Calculated properties

Au (Fm-3m), substitutional Pd dopant by PBEsol + defect scattering theory -> residual resistivity in the dilute limit 0.340 μΩ cm per at.%
Ca1 Si2 (R-3m), off-center substitutional Ca at the Si site, the 6c Si site whose nearest neighbor is Si at 2.38 Å by RPBE + defect scattering theory (remark: not checked against measurements; a host atom left its site as it relaxed) -> residual resistivity in the dilute limit (averaged over directions) 99.0 μΩ cm per at.%
Ru (P6$_{3}$/mmc), substitutional Ir dopant by RPBE + defect scattering theory (remark: spin-orbit coupling would change it) -> residual resistivity in the dilute limit (averaged over directions) 0.144 μΩ cm per at.%
Si2 W1 (I4/mmm), Co at the Si position by PBEsol + defect scattering theory (remark: not checked against measurements; only the initial slope, as a whole at.% may add far less; may not be converged with the cell's size; spin-orbit coupling would change it; the functionals differ widely) -> residual resistivity in the dilute limit (averaged over directions) 267 μΩ cm per at.%
RuSi (Pm-3m), W on Ru's site by RPBE + defect scattering theory (remark: not checked against measurements; may not be converged with the cell's size) -> residual resistivity in the dilute limit 5.19 μΩ cm per at.%
Mo1 Si2 (I4/mmm), Si vacancy by LAK + defect scattering theory (remark: not checked against measurements; only the initial slope, as a whole at.% may add far less; may not be converged with the cell's size) -> residual resistivity in the dilute limit (averaged over directions) 322 μΩ cm per at.%
Co1 Si2 (Fm-3m), P at the Co position by LAK + defect scattering theory (remark: not checked against measurements) -> residual resistivity in the dilute limit 10.2 μΩ cm per at.%
Ni2Al3 (P-3m1), interstitial Cl by r²SCAN + defect scattering theory (remark: not checked against measurements; a host atom left its site as it relaxed) -> residual resistivity in the dilute limit (averaged over directions) 38.5 μΩ cm per at.%, residual resistivity in the dilute limit (along a) 31.3 μΩ cm per at.%, residual resistivity in the dilute limit (along c) 52.9 μΩ cm per at.%